Calculated properties

1. ordered Ga0.75Al0.25N in Pm: GLLB-SC electron band mass 0.22 m_0
2. MgZn2O3 in Imm2, -1% uniaxial strain along [010]: vdW-DF electron band mass 0.25 m_0
3. BaSnZr2O6 in Pmm2: AM05 electron band mass 0.80 m_0
4. SrAl2HfO6 in R32: RPBE electron band mass 0.61 m_0
5. SnGeSiS6 in Cc: GGA-PBE electron band mass 0.57 m_0
6. SnSi11 in Cm, -2.25% axial strain in the [001] direction: GFN1-xTB (tight binding) electron band mass 0.41 m_0
7. Be2GaN2Cl in P-6m2: MS2 electron band mass 0.69 m_0
8. InSc2AlO6 in R3, biaxial ε_∥ = +0.5%, (0001) plane: GGA-PBEsol electron band mass 0.45 m_0
9. T1-phase NaNbO3 in Cmcm: GGA-PBE (remark: doubtful) electron band mass 0.45 m_0
10. SnO2 in C2221: MS2 electron band mass 0.46 m_0; vs measured: SnO2 (P42/mnm): electron mass 0.3 m_e (density-of-states)
11. Pb2ZrTiO6 in Pmm2, biaxial ε_∥ = -2.4%, (010) plane: DFT-LDA (remark: doubtful) electron band mass 0.84 m_0
12. AlTaO4 in Cmc21, +3% [001] uniaxial strain, lateral dimensions fixed: GGA-PBE (remark: doubtful) electron band mass 0.67 m_0
13. ordered In0.75Ga0.25Te, two-dimensional structure: TPSS electron band mass 0.17 m_0
14. InGaAl2N4 in P-6m2, pressurized to 8 GPa: PBE+D3(BJ)-ATM electron band mass 0.19 m_0
15. InGa2AlO6 in R3: revTPSS electron band mass 0.23 m_0
16. ordered Cd0.5Mg0.5Te in P3m1, biaxial ε_∥ = +0.8%, (0001) plane: GLLB-SC electron band mass 0.14 m_0
17. MgZrO3 in Pnma: GGA-PBEsol electron band mass 1.05 m_0
18. SrCaTi2O6 in I-42m, -3.6% (001) biaxial strain, out-of-plane dimension fixed: r²SCAN (remark: doubtful) electron band mass 0.91 m_0
19. AlBN2 in Pmm2: optB86b-vdW electron band mass 0.48 m_0
20. Mg2SnSiO6 in Cc: r²SCAN electron band mass 0.43 m_0
21. Ag5PS4Cl2 in Amm2: GGA-PBEsol electron band mass 0.22 m_0
22. K2BiCPO7 in P21/m, +1.5% axial strain in the [100] direction: GGA-PBEsol electron band mass 1.10 m_0
23. ordered Mg0.6Zn0.4O in I4/mmm, pressurized to 20 GPa: GGA-PBE electron band mass 0.35 m_0
24. HfZrTi2S8 in Cmm2: GFN1-xTB (tight binding) (remark: doubtful: the gap is so narrow that the bands may be inverted) electron band mass 3.06 m_0